First-principles data

With r²SCAN+rVV10, we obtain for PbGeS3 in P21/c a ρ of 5.02 g cm⁻³, a ΔE vs. competing phases of -14 meV/atom and a cohesive energy of 3.82 eV per atom. As measured, it has a density of 5.05 g/cm³ (monoclinic). Calculations on FePt₅Ga₂ in Cmmm with DFT-r2SCAN yield a net magnetic moment μ of 0.00 μ_B/atom. With DFT-r2SCAN, we obtain for Cu₂MgGeTe₄ in I4̄2m a formation energy from the elements of -0.34 eV per atom. Calculations on AgCuAl₂S₄ in I4̄2m (temperature: 300, mass of: Al, mass: 85.7) with Boltzmann equation in r²SCAN+rVV10, with Al's mass set to 85.7 yield a wave-like tunneling fraction of the lattice thermal conductivity at room temperature from the Boltzmann transport equation in r2SCAN with the mass of one element altered of 4.54 %, a Γ_4ph/Γ_total of heat-carrying phonons at room temperature (r2SCAN, BTE, mass of one element changed) of 21.9 %, a κ-weighted median phonon MFP at room temperature with mass substitution on one element (Boltzmann transport, r2SCAN meta-GGA) of 38.3 nm, a lattice thermal conductivity along the a axis at room temperature from the Boltzmann transport equation in r2SCAN with the atomic mass of one element changed of 3.46 W/m-K, a r2SCAN lattice thermal conductivity κ_lat in the b direction at room temperature from the Boltzmann transport equation with one element's mass altered of 3.46 W/m-K and a c-axis lattice thermal conductivity at room temperature from the Boltzmann transport equation in r2SCAN with the atomic mass of one element altered of 2.11 W/m-K. With G0W0@r²SCAN, we obtain for alarsite (aluminum arsenate) a hole Fermi-surface complexity factor from one-shot GW of 2.8, a m_h* (G0W0, lightest direction) of 4.39 m0, a one-shot GW effective mass of holes in the heaviest direction of 16.35 m0, an assured Fermi surface complexity factor for holes from G0W0 of 2.8 and an assured hole DOS mass m_dh from single-shot GW of 9.44 m0. Calculations on AlTa₂O₆ in Cmmm (temperature: 300) with DFT-r2SCAN yield a highest directional κ_L at room temperature (r2SCAN) of 11.74 W/m-K, a lattice contribution to the thermal conductivity at room temperature (directional average, single isotope per element, r2SCAN + BTE) of 10.98 W/m-K, a relative weight of four-phonon processes in the scattering of heat-conducting phonons at room temperature (r2SCAN Boltzmann transport) of 6.9 %, a phonon mean free path at 50% cumulative lattice thermal conductivity at room temperature (BTE, r2SCAN) of 52.1 nm, a lattice thermal conductivity along the a axis at room temperature from the Boltzmann transport equation with r2SCAN of 10.13 W/m-K and a κ_L along b at room temperature (r2SCAN, phonon BTE) of 11.04 W/m-K. With DFT-HSE06, we obtain for Y2MgTe4 in Fd-3m (temperature: 300) a c-axis lattice thermal conductivity at room temperature from the Boltzmann transport equation with HSE06 of 3.47 W/m-K. Calculations on ThRe2Si2 in Imma with DFT-r2SCAN yield a net magnetic moment μ of 0.00 μ_B/atom. With DFT-r2SCAN, we obtain for Mg₂SeS in P4̄m2 a largest principal value of the r2SCAN BTE lattice thermal conductivity tensor at room temperature of 22.05 W/m-K. With r²SCANh, we obtain for MgHgSnSiP₄ in I4̄ a low-frequency dielectric constant of 12.7. With strained cells' levels (r²SCAN, without spin-orbit coupling), we obtain for Bi₃InSe₆ in R3m an electron deformation potential of 3.5 eV. Calculations on Mn4FeAl5 in P4/mmm with r²SCAN+DMFT at 600 K with a fixed double counting, paramagnetic, with an assumed rate for phonons yield a ρ(T = 600 K) calculated within DMFT of 139 micro-ohm cm and a DFT+DMFT thermopower S(600 K) of 0.5 μV/K. Calculations on Rb2Sb4S7 in P21/c with HSEsol (remark: without LO-TO splitting) yield a highest optical phonon frequency at Γ of 360 1/cm. Calculations on NbBO4 in I41/amd with a calculation of effective masses (r²SCAN on HSE06's structure, without spin-orbit coupling) yield an abs(E_c↑ − E_c↓) of 0.00 eV, an energy of the next band above the CBM at the same k-point, relative to the CBM of 1.11 eV, a smallest energy separation to the next band among states near the valence band maximum of 0.38 eV, an effective hole mass m_h* along the direction of smallest mass of 1.63 m0, a highest hole effective mass in any crystal direction of 3.68 m0 and an energy separation between the VBM and the opposite-spin valence band edge of 0.00 eV. Calculations on CsSmTe₂ in P6₃/mmc with r²SCAN+rVV10 (remark: 4f moments left out) yield a net magnetic moment μ of 0.00 μ_B/atom. With DFT-r2SCAN, we obtain for Sr₆YSc(BO₃)₆ (022̄1) in R3̄ a surface formation energy of 1.04 J m⁻². Calculations on HfTi4Te10 in C2/m with r²SCAN+rVV10 yield a spectral width of the hyperbolic region of 0.00 eV, a C* of 3, a color coordinate L* of 65, a CIE a* of 2, a b* (yellowness/blueness) of -3 and a smallest principal plasma frequency ħω_p of 1.69 eV. Calculations on Ga₄SnSb₂Te (100) in I4̄ with DFT-r2SCAN yield a surface formation energy of 0.64 J m⁻². Calculations on NaBaB₁₂ (211) in Fm3̄m with DFT-r2SCAN yield a surface formation energy of 2.00 J m⁻². Calculations on Cd₃TeSe₂ in Cc (temperature: 300) with r²SCAN+rVV10 yield a κ_ph ∥ c (300 K, BTE, r2SCAN) of 3.24 W/m-K. With DFT-HSE06, we obtain for GaAl₄Sb₅ in I4̄ a calculated bandgap of 1.69 eV. Measurements on Al0.8Ga0.2Sb (alloy, F-43m) find a band gap of 1.49 eV (300 K, cast ingot, p-type 8.6e17 to 2.8e18 cm-3, optical). With Boltzmann equation in r²SCAN, we obtain for SrMn2As2 in I4/mmm (remark: without scattering by spins) a ratio of maximum to minimum directional lattice thermal conductivity at room temperature from the Boltzmann transport equation with the r2SCAN functional of 2.21, a κ_lat along the lowest-conductivity axis (T = 300 K, BTE, r²SCAN) of 1.82 W/m-K and a directionally averaged lattice contribution to the thermal conductivity at room temperature (DFT, r2SCAN) of 3.3 W/m-K. Calculations on NaZr₂AsTe₂ in P3̄m1 with DFT-r2SCAN yield a ρ of 5.87 g cm⁻³, a ΔE vs. competing phases of 8 meV/atom, a cohesive energy of 4.54 eV per atom and a N(E_F) of 0.30 per eV per atom. Calculations on Hg2ZnSe3 in Imm2 with DFT-r2SCAN yield a B_0 of 54 GPa.